Within r2SCAN+rVV10, a surface Ti atom (bonded to 5 O, and to Cl of the adsorbate; 1.6 Å below the adsorbate-free surface's top heavy atom; one of 3 alike) beside intact adsorbed HfCl4 on OH-terminated anatase TiO₂(001) (4.7 terminal OH nm⁻²) (coverage 0.78 × 10¹⁴ cm⁻²) (remark: the real surface's full reconstruction is left out) is found to have a shortest bond length Ti-O of 1.85 Å, a longest bond length Ti-O of 1.97 Å and a bond length Ti-Cl (to the adsorbate) of 2.65 Å.